Computed values

* trigonal BaFeIO6 (P312), neutral interstitial barium (Ba_{i}), supercell size: 27 atoms: PBEsol+DMFT (remark: not the ground state) largest lasting moment of a d shell in the paramagnet 4.767 μB, largest instantaneous moment of a d shell 4.790 μB
* monoclinic In2MnSe6Zr2 (110) surface (C2/m), film thickness 10.9 Å: PBEsol+DMFT largest lasting moment of a d shell in the paramagnet 4.792 μB, largest instantaneous moment of a d shell 4.814 μB
* orthorhombic MoS4W (Cmm2), 2D slab, 2-layer slab: PBEsol+DMFT largest lasting moment of a d shell in the paramagnet 0.020 μB, largest instantaneous moment of a d shell 1.720 μB
* tetragonal Fe4MnNiPt4 (P4mm), substitutional ruthenium impurity at the iron site (RuFe) (site 2 of 4), 25% Ru substitution: PBEsol+DMFT (remark: not the ground state) largest lasting moment of a d shell in the paramagnet 3.691 μB, largest instantaneous moment of a d shell 3.825 μB